[r²SCAN] AgCu2PS4 (space group I-42m): a-axis length = 5.505 angstrom, cell parameter along the c axis = 9.726 angstrom
[GGA-PBEsol] rhombohedral La2Zr3Zn2 (11-20) surface (space group R3m), t_film = 12.7 Å: DOS within ~0.2 eV of E_F = 1.088 states/eV per atom
[rVV10] PtPd3Se8 (space group C2/m), neutral Pt interstitial, 36-atom cell: DOS within ~0.4 eV of E_F = 0.412 states/eV per atom
[r²SCAN] monoclinic ordered Ba0.75Sr0.25PtIn2 (space group Cm): DOS within ~0.4 eV of E_F = 0.406 states/eV per atom